GGA-PBE gives BaHgGeS4 [Ama2] a formation energy of -0.89 eV per atom.